Simulation summary

With r²SCAN+rVV10, we obtain for the reaction Si-O + HCl → Si-Cl + H-O of one molecule with one Si-O bond in Si32C16O48H32 model of organosilicate glass (SiCOH) in which one bridge in four is CH2 (one bond selected for low ETS, r = 1.63 Å, θ(Si–O–Si) = 130°, nearest neighbors of attacked Si: 3 O and 1 C, of leaving O: 2 Si) (remark: barely checked against measurements; the glass is a bond-switching model; probably about 0.2 eV too low, to judge by coupled cluster on molecules; the attacked bond doesn't fully break) a TS energy (relative to the isolated molecule and bare glass) of 0.83 eV and a transition-state energy above the molecule's lowest state beside the bond of 1.31 eV.
With r²SCAN on r²SCAN+rVV10 geometries, we obtain for the reaction Si-C + NH3 → Si-NH2 + H-C of one molecule with one Si-C bond in amorphous SiBCN with 8% H (modelled as Si28B24N54C8H10) (at one 1.88 Å bond picked as typical, with the attacked Si bonded to 3 N and 1 C, and the leaving C to 1 B and 3 Si at angles of 77°, 99° and 115° to the bond) (remark: barely checked against measurements; the glass is a bond-switching model; other bonds change too; this glass's gap and easiest reactions may be those of defects; probably about 0.2 eV too low, to judge by coupled cluster on molecules; the highest of 2 saddles; the H passes by way of another atom; a higher saddle may lie on the way; the search may have missed a lower form; counted from a lower form of the glass) a TS energy (relative to the isolated molecule and bare glass) of 3.20 eV.
Calculations on the reaction [S]* + SiH(NMe2)3 → NMe2* + [S]SiH(NMe2)2* (SiH(NMe2)3 = tris(dimethylamino)silane) at a full inhibitor layer of butanethiol (bound by BuSH → C4H9* + S* + ½ H2; 2.7 per nm²) on bare W(110) (1.48 nm² cell) with r²SCAN+rVV10 (remark: not checked against measurements; an unconfirmed saddle) yield a transition-state energy relative to the separated reactants of 2.30 eV and a transition-state energy relative to the adsorbed state of 3.17 eV.
With optB88-vdW//r²SCAN+rVV10, we obtain for the reaction Ru(cymene)(chd) → Ru(cymene)* + chd* (Ru(cymene)(chd) = (1,3-cyclohexadiene)(p-cymene)ruthenium) at a full inhibitor layer of aniline (bound by aniline → C6H6N* + ½ H2; 1.9 per nm²) on bare Ru(0001) (1.57 nm² cell) (remark: not checked against measurements; a spectator ligand has slipped on or left its metal; from a constrained structure, not a true saddle; its electronic state is in doubt) a transition-state energy relative to the separated reactants of 1.25 eV, a transition-state energy relative to the adsorbed state of 2.56 eV and a change in transition-state energy due to the inhibitor (inhibited − uninhibited, most favorable site on each) of 3.31 eV.
With optB88-vdW//r²SCAN+rVV10, we obtain for the reaction Zr(NMe2)4 → ZrC8H24N4(H)* (in which the surface's O-H bond parts, with what it took from the surface in brackets; Zr(NMe2)4 = tetrakis(dimethylamido)zirconium) on amorphous HfO2 with 6.7 OH/nm² (1.19 nm² supercell) (remark: r2SCAN+rVV10 missed its lab check on barriers; from a constrained structure, not a true saddle; one patch of a glass that a learned potential made) a transition-state energy relative to the separated reactants of -2.28 eV.
Calculations on the reaction [C11H19O2]* + Ru(tmm)(CO)3 → [C11H19O2]Ru(tmm)(CO)2* + CO (Ru(tmm)(CO)3 = tricarbonyl(trimethylenemethane)ruthenium) at a full inhibitor layer of 2,2,6,6-tetramethyl-3,5-heptanedione (enol) (bound by Hthd + NH2* → C11H19O2* + NH3; 1.7 per nm²), less one molecule per cell, on amorphous Si3N4 with 4.3 NH2 and 4.3 NH per nm² (1.16 nm² cell) with ωB97M-V//r²SCAN+rVV10 (remark: not checked against measurements; an unconfirmed saddle; its edge-sharing tetrahedra may be unusually reactive; one patch of a glass that a learned potential made; the reference layer relaxed to a lower form; the slab has a lower form) yield a transition-state energy relative to the separated reactants of 1.30 eV and a transition-state energy relative to the adsorbed state of 2.19 eV.
With r²SCAN+rVV10, we obtain for the reaction MoOCl4 → MoOCl3* + Cl* at a full inhibitor layer of aniline (bound by aniline → C6H6N* + ½ H2; 4.5 per nm²) on clean TiN(100) (1.78 nm² supercell) (remark: not checked against measurements; an unconfirmed saddle; the top may be a constrained point on the way into the layer) a transition-state energy relative to the separated reactants of -0.55 eV and a change in transition-state energy due to the inhibitor (inhibited − uninhibited, most favorable site on each) of 4.91 eV.
Calculations on the reaction O-[C3H9Si]* + GaMe3 → O-GaMe2* + [C3H9Si]Me (GaMe3 = trimethylgallium) at a full inhibitor layer of (dimethylamino)trimethylsilane (bound by SiMe3(NMe2) + H* → SiC3H9* + C2H7N; 2.7 per nm²), less one molecule per cell, on amorphous Al2O3 with 7.2 OH/nm² (1.11 nm² supercell) with ωB97M-V//r²SCAN+rVV10 (remark: not checked against measurements; an unconfirmed saddle; one patch of a glass that a learned potential made; the slab has a lower form) yield a transition-state energy relative to the separated reactants of 1.00 eV and a transition-state energy relative to the adsorbed state of 2.31 eV.
Calculations on the reaction O-[C6H12BO2]* + MoO2Cl2 → O-MoOCl2(O[C6H12BO2])* at a full inhibitor layer of pinacolborane (bound by HBpin + H* → BC6H12O2* + H2; 2.8 per nm²) on amorphous SiO2 with 4.1 OH/nm² (1.45 nm² supercell) with HSE06-D3(BJ)//r²SCAN+rVV10 (remark: not checked against measurements; an unconfirmed saddle; one patch of a glass that a learned potential made; the reference layer relaxed to a lower form; the slab has a lower form) yield a transition-state energy relative to the separated reactants of 0.60 eV and a transition-state energy relative to the adsorbed state of 1.14 eV.
With r²SCAN+rVV10, we obtain for the reaction OctPO3H2 → C8H18O3P* + H* (by C-H scission; OctPO3H2 = octylphosphonic acid) on bare Mo(110) slab (1.54 nm² supercell) (remark: this method missed its lab check on barriers) a transition-state energy relative to the separated reactants of -1.75 eV.
With PBE0-D3(BJ) on r²SCAN+rVV10 geometries, we obtain for the reaction Si-O + HF → Si-F + H-O of one molecule with one Si-O bond in methylated silica glass (SiCOH) with equal numbers of methyl groups and Si atoms (simulation cell Si22C22O33H66) (local geometry of one 1.63 Å bond selected for low product-state energy: target Si linked to 3 O and 1 C, outgoing O to 2 Si with a bridging angle of 135°) (remark: barely checked against measurements; the glass is a bond-switching model; probably about 0.2 eV too low, to judge by coupled cluster on molecules) a TS energy (relative to the isolated molecule and bare glass) of 0.83 eV and a transition-state energy above the molecule's lowest state beside the bond of 0.96 eV.
With r²SCAN on r²SCAN+rVV10 geometries, we obtain for the reaction Si-O + H2O → Si-OH + H-O of one molecule with one Si-O bond in BPSG with an atomic ratio B:P:Si = 3:2:14 (modeled as Si28B6P4O75) (breaking one 1.65 Å bond picked to give a low-energy product, where the target Si has 4 bonds to O and the outgoing O has 1 to P and 1 to Si, meeting at 137°) (remark: barely checked against measurements; the glass is a bond-switching model; probably about 0.2 eV too low, to judge by coupled cluster on molecules) a TS energy (relative to the isolated molecule and bare glass) of 0.84 eV and a transition-state energy above the molecule's lowest state beside the bond of 0.70 eV.
With PBE0-D3(BJ) on r²SCAN+rVV10 geometries, we obtain for the reaction Ti-O + H2 → Ti-H + H-O of one molecule with one Ti-O bond in amorphous phase of TiO2 (one typical site: 2.22 Å bond, attacked Ti with 6 O neighbors, leaving O with 4 Ti neighbors, angles to the bond 101°, 109° and 141°) (remark: barely checked against measurements; a learned potential made the glass; other bonds change too; probably about 0.2 eV too low, to judge by coupled cluster on molecules; the search is unsure in glasses with a metal; reducing the cations instead may be far more favourable; includes a lasting rearrangement of the glass) a TS energy (relative to the isolated molecule and bare glass) of 2.00 eV.